| compound | space group | method | theoretical band gap [eV] |
|---|---|---|---|
| SrAlSi2 | Pnma | r2SCAN | 0.0 |
| Ta2VSe4 | C2/m | HSE06 | 0.0 |
| KTcF8 | P4/nmm, No. 129 | HSE06 | 2.5 |
| FrGdMnSe3 | Cmcm | HSE06 | 3.0 |
| Pb4Y3BiO14 | R-3m, No. 166 | r2SCAN | 1.8 |
| LiMnAlO4 | Imma | r²SCAN+U | 2.7 |
| Na5CaBr7 | Cmcm, No. 63 | HSE06 | 5.3 |
| cubic CsPbF3 | Pm-3m | HSE06 | 3.8 |